Computed values

formula	theory	R_s [Ω/sq]	active dopant conc. (surface) [10¹⁹ cm⁻³]
layer of silicon 60 nm thick, doped with 4×10²⁰ cm⁻³ phosphorus on a substrate with 5×10¹⁸ cm⁻³ boron and held at 1250 °C for 0.001 s with the interstitial concentration scaled by a factor of 0.8	VASP (LDA)	83.7	35.4